According to RPBE, an adsorbed W monomer at a type-B step (triangular microfacet) on Pt(111) (remark: the same calculation in r2SCAN+rVV10 missed its lab check on barriers; the adatom is metastable, as it's lower once it enters or rearranges the surface; the program warned about an electronic state) has a push-out barrier for step descent, from the upper edge of 0.244 eV and a ΔEES for the exchange mechanism, ETS(descent) − ETS(terrace) of -0.024 eV.